Task: estimate the DFT-HSE06 result for V_O near the HfO2/GaAs(001) interface (Ga-terminated GaAs) (1.1 Å into the amorphous HfO2 from interface 2, the lower cation-terminated (001) face of GaAs against HfO2, at a site bonded to 1 Ga + 2 Hf) (remark: one site in one model; one charge is only metastable; includes a wider rearrangement of the stack; the defect moves or rebonds away from this site; not converged with the cell's size; a lower structure may be missing; this method missed its lab check; includes rebonding).
Answer: vertical level above valence band of GaAs (charge +1 to +2) -0.27 eV and mass-weighted displacement ΔQ between the charge states (+2/+1) 27.5 amu^½ Å

Task: estimate the ωB97M-V//r2SCAN+rVV10 result for the reaction HCl(g) → Cl* + H* (dissociative adsorption) at two atoms of one trimer (bare As and bare As) on bare InAs(111)B surface in its (2×2) phase (1.92 nm² surface cell) (remark: r2SCAN+rVV10 missed its lab check on barriers; a lower path may exist).
Answer: activation barrier (from the adsorbed state) 1.49 eV, transition-state energy (relative to the separated reactants) 1.23 eV and reverse barrier 0.10 eV

Task: estimate the DFT-HSE06 result for the O-Si pair (O_N–Si_Al) in AlN (charge -1, spin 1/2, about Cs symmetry, nucleus: N with 3 Al at 1.88 to 1.91 Å and 1 Si at 1.96 Å, 1.96 Å from the atom with the most spin, mean of 2 alike).
Answer: principal ¹⁴N hyperfine value (smallest in size) 33.0 MHz, principal ¹⁴N hyperfine value (middle in size) 33.2 MHz, principal ¹⁴N hyperfine value (largest in size) 39.1 MHz and core-polarization part of the isotropic ¹⁴N hyperfine coupling -1.20 MHz

Q: What does DFT-HSE06 give for a Ga dangling bond (backed by three N) with added NH2 near the interface of Al2SiO5 on GaN(0001) (Ga-face GaN(0001)/Al2SiO5, interface no. 1, 0.8 Å on the GaN side) (remark: one site in one model; its depth differs with its charge)?
A: The net spin moment (charge state +1) is 1 μB and the largest Hirshfeld spin of one atom, on N (charge state +1) is 0.65 μB.

Task: estimate the DFT-r2SCAN result for an O atom (bonded to 3 In; 1.57 Å from the defect) at interstitial H (charge +1; as a hydroxyl; nearest metals In at 2.6 Å, In at 2.7 Å, In at 2.8 Å, In at 2.9 Å and In at 3.0 Å) in a-In-Zn-O (cation ratio In:Zn = 5:1) (remark: not checked against measurements; a learned potential made the glass; without the cell's charged background, about 0.2 eV higher per unit of positive charge; with the core hole its sign may differ).
Answer: initial-state O 1s binding-energy shift (relative to its element's mean in the defect-free film) 0.17 eV and initial-state O 1s binding-energy shift (relative to the same atom without the defect) 0.34 eV

Task: estimate the harmonic transition-state theory on rev-vdW-DF2 result for the reaction HCOOH* → COOH* + H* on Mo(110) precovered with 2.3 (EtCp) per nm² (1.75 nm² cell) (remark: this method missed its lab check on clean surfaces' barriers; the barrier may be far too high, as the path may not begin at the reactant's lowest pose; any barrier to entering the layer is left out).
Answer: log10 of the reaction probability per collision from the gas (300 °C, if the layer doesn't block it) 0.0

Q: What does r2SCAN with HSE06 band edges give for La replacing C in Si2CN4 (Aea2) (growth conditions Δμ_La = -5.03 eV and Δμ_C = 0 eV, measured from the elemental solids or gases) (remark: the host itself is unstable; the chemical potentials are unsure; not converged with the cell's size; an unsure finite-size correction; not checked against measurements)?
A: The formation energy with Fermi level at valence band top (charge +3) is 0.73 eV and the formation energy with Fermi level at valence band top (charge +2) is 1.88 eV.

Task: estimate the DFT-r2SCAN result for the Mg-vacancy pair (Mg_Ga–V_As) in GaAs (charge state 0) (remark: such values missed their lab check; one k-point can split like atoms by about 0.3 eV).
Answer: initial-state As 3d binding-energy shift from the perfect crystal (mean over 2 atoms 3.2 Å from the defect's centre, the lower in value of 2 sorts there) -0.48 eV, initial-state As 3d binding-energy shift from the perfect crystal (one atom 3.2 Å from the defect's centre, the higher in value of 2 sorts there) -0.42 eV, initial-state As 3d binding-energy shift from the perfect crystal (mean over 2 atoms 4.0 Å from the defect's centre) -0.08 eV, initial-state As 3d binding-energy shift from the perfect crystal (mean over 2 atoms 4.1 Å from the defect's centre) 0.16 eV, initial-state As 3d binding-energy shift from the perfect crystal (one atom 4.7 Å from the defect's centre) 0.00 eV and initial-state As 3d binding-energy shift from the perfect crystal (mean over 2 atoms 4.8 Å from the defect's centre) 0.19 eV

Q: What does PBE0-D3(BJ)/SMD//B3LYP-D4 give for the reaction of H3PO4 with Zr(OH)3–OZr(OH)3 (model compound for ZrO2) that cleaves the Zr–O linkage in aqueous solution (1 M etchant, 2 more waters treated explicitly, bond from the metal to the incoming group forms first) (remark: this method missed its lab check; another path, with a much lower barrier, may be taken instead; the metal has fewer neighbors than in many solids, so may react far more easily than its film; the metal may hold too few waters; ωB97M-V's barriers on metals are below measured ones; forms with a further bridge, which can be much lower, were left out)?
A: The Gibbs energy barrier at 25 °C (largest rise from the reactants or any minimum reached first) is 42.4 kJ/mol and the log10 of the Eyring rate per bond in s⁻¹ (25 °C, 1 mol/L of etchant) is 5.4.

Q: What does r2SCAN+rVV10 give for CF2 adsorbed on bare tetragonal SrTiO3(001) with SrO termination (molecular adsorption, coverage 0.83 nm⁻²) (remark: partly dissociated, with a bond stretched by over 18%; the real surface's reconstruction is left out; at best metastable, as a reacted form is lower in r2SCAN+rVV10)?
A: The shortest bond from adsorbate C to surface Sr is 2.73 Å, the shortest bond from adsorbate F to surface Sr is 2.60 Å, the shortest bond from adsorbate C to surface O is 1.31 Å and the largest change in C-F bond length on adsorption is 0.267 Å.

Task: estimate the HISS result for the Si-H pair (Si_Al–H_i) in sapphire (Al2O3) (M_tot = 0 μ_B at q = +2, M_tot = 1 μ_B at q = +1) (remark: it has rearranged away from the named sites; one charge is never the lowest (negative U); the pair isn't bound at some charges; one vibration describes it poorly; such values missed their lab check).
Answer: Huang Rhys factor (charge +2, from the geometry of charge +1) 28, effective phonon energy (charge +2, along the +2/+1 configuration coordinate) 179 meV and effective phonon energy (charge +1, along the +2/+1 configuration coordinate) 76 meV

Q: What does r2SCAN on HSE06 geometries give for Ca on Y's site next to Ca on Y's site in cubic Y2O3 (Ia-3) (charge -1, spin 1/2, on the Y site with 6 O at a mean 2.28 Å and the Y site with 6 O at a mean 2.28 Å, about C1 symmetry, nucleus: Ca with 6 O at 2.24 to 2.63 Å, part of the defect, 2.63 Å from the atom with the most spin) (remark: this charge is never the stable one; the isotropic part lacks core polarization)?
A: The isotropic ⁴³Ca hyperfine coupling a is 4.67 MHz and the axial ⁴³Ca hyperfine coupling b (A∥ = a + 2b) is -0.83 MHz.

Task: estimate the rev-vdW-DF2//r2SCAN+rVV10 result for a neutral Ca atom on Ga's site in hydrogen-terminated GaN(000-1) surface (0.75 ML H coverage, 1.05 nm² surface cell) (remark: r2SCAN+rVV10 missed its lab check; includes a rearrangement of the surface; may include the trapping of the dopant's carrier; the polar slab has an unscreened field).
Answer: segregation energy from the sixth atomic layer to the fourth atomic layer (negative if favourable) -0.16 eV

Task: estimate the PBEsol on r2SCAN geometries result for amorphous Ti47N33O20 with one Ti atom replaced by Li (unweighted average over sites) (remark: not checked against measurements; a learned potential made the glass; sites were chosen for an easy hop of the host's atom).
Answer: binding energy to a neighbouring Ti vacancy (positive if they attract) -0.35 eV, barrier to hop into a neighbouring Ti vacancy 0.12 eV and activation energy of the vacancy hop relative to Ti's own (barrier difference less binding) -0.47 eV

Task: estimate the r2SCAN+rVV10 result for one triplet O2 molecule in Hf2Si2O5N2 in non-crystalline form (at the saddle point of the hop through one cell's limiting aperture, centered 1.23 Å from the closest atom of the undeformed glass, nearest contact O–Hf 2.16 Å) (remark: a learned potential made the glass; bonds of the glass change; the search can miss sites where the gas takes an electron or reacts; for the intact gas, which may also react with the glass; what the saddle joins is unconfirmed; the gas is partly an ion, which semilocal DFT favours; some of the gas's spin passes to the glass; the top is approximate, as no saddle converged).
Answer: Bader charge of the molecule -0.76 e, share of the free molecule's spin that stays on it 0.46, bond length in the molecule 1.351 Å, largest displacement of an atom of the glass 1.53 Å and strain energy of the glass 4.40 eV

Task: estimate the HSE06 on r2SCAN geometries result for the recoil ejection of Hf from the surface of (001)-oriented fluorinated monoclinic HfO2 with 7.6 bridging F per nm² (kick 25° from the outward normal at a random open azimuth to the Hf atom, which has 4 Hf-O and 2 Hf-F bonds to the surface and lies 1.13 Å below the highest atom, 1.06 nm² cell at 0 K) (remark: not checked against measurements).
Answer: frozen-atom removal energy (to take neutral Hf far away with every atom frozen) 25.63 eV

Task: estimate the DFT-r2SCAN result for Cu on Ga's site with added H near the interface of amorphous HfO2 on amorphous InGaZnO4 (3.1 Å into the amorphous InGaZnO4 from interface 1) (remark: one site in one model; this method missed its lab check).
Answer: O-H bond length (charge state 0) 0.985 Å, harmonic O-H stretch wavenumber (charge state 0) 3335 cm-1, anharmonic O-H stretch wavenumber (charge state 0) 3037 cm-1, harmonic O-D stretch wavenumber (charge state 0) 2428 cm-1 and anharmonic O-D stretch wavenumber (charge state 0) 2271 cm-1

Task: estimate the rev-vdW-DF2//r2SCAN+rVV10 result for the etch step (*Si)2SiCl2 + Cl(g) → (*Si)SiCl3 + *Si• (Cl• breaking the Si-Si back bond; once the site has reacted with 1 Cl2) on Si(111), with one Cl on each top Si atom (1.15 nm² cell) (remark: r2SCAN+rVV10 missed its lab check on barriers; an adsorbed atom starts beneath the surface; includes the strain of a crowded layer; semilocal DFT tends to lower or remove radicals' barriers).
Answer: activation barrier (from the adsorbed state) 0.17 eV

Task: estimate the r2SCAN with HSE06 band edges result for Re on Al's site in luzonite Ga3AlAs4 (P-43m) (an ordered alloy, with the pure elements as reservoirs) (remark: not checked against measurements).
Answer: formation energy with Fermi level in mid gap 3.44 eV and most stable charge with Fermi level in mid gap 0.00 e

Q: What does RPBE//rev-vdW-DF2 give for the reaction Ti(N(CH3)2)3(Cp)* → Ti(N(CH3)2)2(Cp)* + N(CH3)2* on Si-terminated C54-TiSi2(111) precovered with 4.4 I per nm² (surface cell area 1.82 nm²) (remark: the layer rearranges into a higher form than its reference, and a lower one may exist; the reactant is unbound in this method, so this means little)?
A: The activation barrier from the adsorbed reactant is 1.93 eV.

Q: What does HSE06 on r2SCAN geometries give for an O atom (bonded to 2 In and 1 Zn; 3.95 Å from the defect) at an O vacancy with one H 3.7 Å away (charge -1; as H on metal; the missing O was bonded to 1 In, 1 Ga and 1 Zn; the metals nearest to the vacant site are In at 2.2 Å, In at 2.6 Å, Ga at 3.3 Å, Zn at 3.6 Å and Ga at 3.8 Å) in amorphous 2:1:1 indium-gallium-zinc oxide (remark: such values missed their lab check; a learned potential made the glass; it may ionize in a larger cell; metals trap two of the electrons, and in HSE06 such forms are almost never as stable as charge +1; includes a lasting rearrangement of the glass)?
A: The quadrupole coupling C_Q of ¹⁷O is 5.17 MHz.

Q: What does r2SCAN+rVV10 give for the band of the rock of CH3 bonded to C (mixed with the twist of CH2 bonded to C and Ir; twist of CH2 bonded to C and Zn; the highest in wavenumber of 3 such; 2 modes per cell) at the reacting site after the step ZnEt2 → ZnEt* + Et* on Ir(111) (clean) (cell area 1.0 nm²) (remark: such values missed their lab check in r2SCAN+rVV10; noisy force constants; the product may have lower forms)?
A: The harmonic wavenumber of the band's lowest mode is 1229 cm-1 and the harmonic wavenumber of the band's highest mode is 1236 cm-1.

Q: What does DFT-HSE06 give for an O atom (bonded to 1 Si at 1.69 Å and 3 Hf at 2.31 to 2.53 Å; 4.6 Å from the defect's centre; 1.1 Å into the amorphous HfO2 from the SiO2/HfO2 interface nearest the channel's upper face) at an O vacancy (charge +2; 0.1 Å into the amorphous SiO2 from the SiO2/HfO2 interface nearest the channel's upper face) in a stack of film of HfO2 on SiO2-covered Si(001) (remark: one small model of the interface; includes a wider rearrangement of the stack)?
A: The intrinsic-atomic-orbital (IAO) charge of O (ground state) is -0.90 e.

Task: estimate the r2SCAN ΔSCF result for an O atom (neighbours Zn at 1.99 Å (which has 3 O), Zn at 2.06 Å (4 O), In at 2.12 Å (5 O), In at 2.19 Å (6 O); 2.0 Å from the defect) at an O vacancy (charge 0; the missing O was bonded to 3 In and 1 Zn; nearest metals In at 1.8 Å, In at 2.0 Å, Zn at 2.5 Å, In at 2.7 Å and In at 3.5 Å) in amorphous In-Zn oxide (In:Zn = 1:3) (remark: not checked against measurements; a learned potential made the glass; it may ionize in a larger cell).
Answer: core-level O 1s binding-energy shift (relative to its element's mean in the defect-free film) 0.14 eV

Q: What does rev-vdW-DF2 give for Rh(CH2CHCH2)(CO)2 adsorbed on the mixed aluminum/rhodium-terminated (110) face of RhAl already covered with 5.9 CH3 species per square nanometer (surface cell area 1.01 nm²) (remark: this method missed its lab check on clean surfaces)?
A: The adsorption energy (negative if bound) is -2.17 eV and the change in adsorption energy from the clean surface (positive if weaker) is 0.79 eV.

Q: What does LC-ωPBE give for a C adatom dangling bond above a second-layer C, backed by three Si, near the SiO2/4H-SiC interface on the polar faces (0.5 Å into the amorphous SiO2 from interface 1, the Si face, (0001), of 4H-SiC against SiO2, total charge 0, reaction: among the atoms of C• + H2O, a step that breaks Si-C and O-H and forms C-H) (remark: one path at one site in one model; not checked against measurements)?
A: The energy of the final state relative to the neutral dangling bond alone and H2O in the gas is -3.37 eV.

Task: estimate the DFT-r2SCAN result for interstitial Cd (Cd_i) diffusion in TaN (P-6m2).
Answer: Bader charge of Cd (in the lowest state) 0.30 e, magnetic moment of Cd (in the lowest state) 0 μB, relaxation volume (in the lowest state) 30.1 Å³, shortest Cd-N distance (in the lowest state) 2.14 Å and shortest Cd-Ta distance (in the lowest state) 2.27 Å

Task: estimate the DFT-r2SCAN result for an O vacancy near the interface of ZrO2/SiO2 on Si(001) (1.7 Å into the amorphous SiO2 from interface 3, the second interface of SiO2 with ZrO2, at a site bonded to 2 Si) (remark: one site in one model; includes a wider rearrangement of the stack; not converged with the cell's size; the same calculation in HSE06 missed its lab check).
Answer: effective correlation energy U (charge +1) -1.92 eV

Task: estimate the DD-r2SCAN result for N replacing O in A-type La2O3 (total magnetic moment 0 μB for q = +7 and 1 μB for q = +6, metastable configuration at q = +6) (remark: it has rearranged away from the named sites; one charge is never the lowest (negative U); an unsure charge correction; such values missed their lab check).
Answer: relaxation energy (charge +7, from the geometry of charge +6) 1.20 eV, Huang Rhys factor (charge +7, from the geometry of charge +6) 61, effective phonon energy (charge +7, along the +7/+6 configuration coordinate) 16 meV, relaxation energy (charge +6, from the geometry of charge +7) 1.21 eV, Huang Rhys factor (charge +6, from the geometry of charge +7) 62 and effective phonon energy (charge +6, along the +7/+6 configuration coordinate) 16 meV

Task: estimate the r2SCAN+rVV10//rev-vdW-DF2 result for the sublimation Zn2(C6H19N4Si)2(hmds)2(s) → Zn2(C6H19N4Si)2(hmds)2(g) (C6H19N4Si has SMILES CN(C)[Si]([NH-])(N(C)C)N(C)C) (molecular crystal, space group P21/c, 2 formula units per primitive cell) (remark: the same calculation in rev-vdW-DF2 missed its lab check on differences between like compounds).
Answer: static sublimation energy (no vibrations) 203.0 kJ/mol and sublimation enthalpy at 298 K (estimated as the static energy minus 2RT) 198.1 kJ/mol

Q: What does DFT-HSE06 give for the Ga-Ga pair (Ga_Zr–Ga_Zr) in monoclinic ZrO2 (P2_1/c) (charge -1, spin 1/2, about C1 symmetry, nucleus: O with 2 Zr at 2.02 to 2.04 Å and 1 Ga at 2.07 Å, 2.56 Å from the atom with the most spin) (remark: this charge is never the stable one)?
A: The isotropic ¹⁷O hyperfine coupling a is -8.07 MHz, the axial ¹⁷O hyperfine coupling b (A∥ = a + 2b) is -7.93 MHz, the quadrupole coupling eQVzz/h of ¹⁷O is -0.88 MHz, the field-gradient asymmetry η is 0.22, the net spin on the atom (in its Voronoi cell) is 0.043 electrons and the net s spin on the atom (in its PAW sphere) is 0.001 electrons.

Task: estimate the RPBE result for Bi at the coincidence interface of Cu(111) with N-terminated wurtzite AlN(000-1) (one solute atom per 0.72 nm², matched at 13:9 surface cells, rotated by 13.9°, AlN strained by -2.2% and -2.2%) (remark: not checked against measurements; an idealized interface, with no sites tried inside the AlN; the cell's two interfaces act on each other across the thin layer; may depend strongly on the coverage).
Answer: segregation energy from a substitutional site in bulk Cu (negative if bound) (most stable site) -1.33 eV